Simulation summary

formula, system, functional, Hirshfeld spin population on the vinyltrimethylsilane ligand, minimum Hirshfeld spin population on a single CO ligand, maximum Hirshfeld spin on an individual carbonyl ligand, Hirshfeld N_α − N_β on the nitrosyl ligand
gaseous Co(vtms)(CO)2(NO)⁻, "doublet, anion of: dicarbonyl(nitrosyl)(vinyltrimethylsilane)cobalt", ωB97X-D3(BJ), 0.12, 0.06, 0.09, 1.44